In2Pd8Se (P4/mmm), r2SCAN structure
functional: r2SCAN with spin–orbit coupling
⟨v_F⟩: 4.93 ×10⁵ m/s

the asymmetric 27.8° grain boundary (2 -8 7)/(-10 4 1) (Σ13) in L12 Al3Sc
functional: PBEsol + Landauer transport
remark: the same calculation in r2SCAN missed its lab check on pure metals' clean boundaries
areal resistance: 1.76 fΩ m²
R̄ (incident from (2 -8 7) grain): 49.8 %
R̄ (incident from (-10 4 1) grain): 50.8 %
G/A (Landauer): 0.2857 ×10¹⁵ S/m²

parallel bilayer of PtSe2 on ZrS2 midway between AbC AbC and AbC BcA stacking, sites lettered from the bottom, anions in capitals, strained to a common lattice
functional: optB86b-vdW
remark: not checked against measurements; sensitive to the choice of valence shells
ΔE relative to AbC AbC stacking: 29.68 meV per unit cell
interlayer gap Δz between the interfacial atomic planes: 3.080 Å

Ru(0001) slab with H adatoms in threefold fcc sites at full monolayer coverage, Al atom (in C4H10AlO; bonded to O and C, and to 2 Ru of the surface) of reacted AlMe2(OiPr) (split into C4H10AlO (on Ru) and CH4 (with H from the slab, with no bond to the surface)), coverage 0.99 per nm²
functional: r2SCAN ΔSCF on r2SCAN+rVV10 geometries
remark: not checked against measurements; other products may be lower
core-level Al 2p3/2 binding-energy shift (relative to Al bonded to O and 2 C in gaseous AlMe2(OiPr), after adding the adsorbate-free surface's work function): -1.92 eV
initial-state part of the Al 2p3/2 shift (relative to Al bonded to O and 2 C in gaseous AlMe2(OiPr), after adding the adsorbate-free surface's work function): 1.10 eV
final-state (screening) part of the Al 2p3/2 shift (relative to Al bonded to O and 2 C in gaseous AlMe2(OiPr), after adding the adsorbate-free surface's work function): -3.02 eV

InBr(H2O)5²⁺ (aq), octahedral, singlet
functional: ωB97M-V/SMD//B3LYP-D4 with no outer waters
orbital energy of the HOMO: -10.409 eV
ε_LUMO (orbital may be diffuse): -0.224 eV
continuum solvation energy: -1045.2 kJ/mol
dipole moment μ about the centre of mass: 21.93 D

H-covered Ge(110) surface, apart from the reacting sites, reaction Ge2H6(g) → GeH3* + GeH3* (dissociative adsorption) at two bonded surface atoms (bare Ge and bare Ge), 1.36 nm² cell
functional: HSE06-D3(BJ)//r2SCAN+rVV10
remark: not checked against measurements
adsorption energy prior to reaction, negative for binding: -0.62 eV
reaction energy relative to the separated reactants, product at the best site found: -2.25 eV

La-doped wurtzite GaN with La on 16.7% of cation sites, (0001) film at -1% biaxial strain, one quasi-random Ga40La8N48 cell, lowest unconstrained path found for polarization reversal in 48 formula units
functional: r2SCAN+rVV10
transition-state volume per cation: 25.64 Å3
c/a ratio at the saddle point: 1.678
calculated E_g (at the transition state): 1.6 eV

3-layer WSe2 structure ordered AbA, CaC, AcA from bottom to top, sites lettered from the bottom, anions in capitals
functional: rev-vdW-DF2
remark: not checked against measurements
change in average atomic-site electrostatic potential from layer 1 to layer 2 (numbered from the bottom up): 61.3 mV
change in average atomic-site electrostatic potential from layer 2 to layer 3 (numbered from the bottom up): -9.1 mV

wurtzite GaN with Sc on 16.7% of the cation sites, with the dopants confined to every second basal plane, stress-free, Ga40Sc8N48 cell, uniform polarization reversal through the layered hexagonal structure
functional: PBEsol
spontaneous polarisation along c, taken as half the switched charge: 126.3 μC cm⁻²

the reaction Al(CH3CH(CH2)CH3)2(N(CH3)2)* → Al(CH3CH(CH2)CH3)(N(CH3)2)* + CH3CH(CH2)CH3* on Al-terminated Al3Ta(110)
functional: harmonic transition-state theory on r2SCAN+rVV10//rev-vdW-DF2
remark: the same calculation in rev-vdW-DF2 missed its lab check on barriers; the saddle is mainly another motion than the bond's breaking
log10 of the forward rate constant in s⁻¹ at 200 °C: 10.9
log10 of the forward rate constant in s⁻¹ at 300 °C: 11.2
log10 of the forward rate constant in s⁻¹ at 400 °C: 11.4
300 °C reverse rate constant per site at unit coverages, log10(k/s⁻¹): 10.0
log10 of the reactive sticking coefficient at 300 °C: 0.0

RuAl (Pm-3m), (2 -1 1) surface, unreconstructed, vicinal to Al-ended (100), lowest-energy edge termination in PBEsol at midway chemical potentials, whose least coordinated atom is Al with 6 neighbours, stoichiometric
functional: r2SCAN+rVV10 on rescaled PBEsol geometries
remark: not checked against measurements
surface energy per unit area (chemical potentials midway between the pure elements' limits): 2.4 J/m^2

interstitial O in amorphous In-Ga-Zn oxide (In:Ga:Zn = 2:3:1), at a site where it rests at charge 0 as a peroxide ion, with O bonded to In at 2.10 Å, In at 2.13 Å, and O bonded to Ga at 1.91 Å, In at 2.33 Å
functional: DD-PBE0
remark: a learned potential made the glass; not checked against measurements, and a related check on crystals missed; a single hole may be bound too weakly; one site in one model; a lower form of another sort isn't counted
defect correlation energy U_eff: -1.00 eV

O-decorated Σ5(001) twist GB in fcc-Rh, substituting for Rh, 2.77 solute atoms per nm²
functional: r2SCAN + Landauer transport
remark: this method missed its lab check on pure metals' clean boundaries; the solute changed the boundary's structure; may not be converged
additional specific resistance due to the solute: 0.105 fΩ m²
areal resistance: 0.504 fΩ m²
1 − T̄ (T̄ = mean electron transmission probability): 54.5 %
G/A (Landauer): 1.083 ×10¹⁵ S/m²

B3 AlAs, Ga_Al, neutral, 1e20 defects/cm³
functional: HSE06 (partly with r2SCAN force constants) + T-matrix and Boltzmann transport
remark: the same calculation in r2SCAN missed its lab check
κ_L at 200 K: 86.7 W/m-K
κ_L at 400 K: 46.0 W/m-K
κ_L at 600 K: 30.9 W/m-K

amorphous oxide with a metal composition of In:Ga:Zn = 5:1:6, Zn atom (bonded to 4 O; 2.38 Å from the defect) at interstitial H (charge -1; as a hydroxyl; nearest metals Zn at 2.3 Å, Zn at 2.4 Å, In at 2.7 Å, In at 2.7 Å and In at 3.1 Å)
functional: r²SCAN
remark: not checked against measurements; a learned potential made the glass; metals trap two of the electrons, and in HSE06 such forms are almost never as stable as charge +1; includes a lasting rearrangement of the glass; without the cell's charged background, about 0.2 eV higher per unit of positive charge; with the core hole its sign may differ
initial-state contribution to the Zn 1s binding energy shift from the average over Zn atoms in the defect-free film: 0.25 eV
defect-induced initial-state shift in the Zn 1s binding energy of the same atom: 0.01 eV

aqueous conversion of [Nb(SO4)(OH)3(H2O)2] (distorted octahedral, singlet, ligand bound by 1 sulfuryl O) to [NbO(SO4)(OH)(H2O)3] (octahedral, singlet, ligand bound by 1 sulfuryl O), balanced by liquid water; ligand, in any protonation state: sulfate
functional: PBE0-D3(BJ)/SMD//B3LYP-D4 with no outer waters
remark: not checked against measurements
standard free energy change ΔG° at 25 °C: 7.1 kJ/mol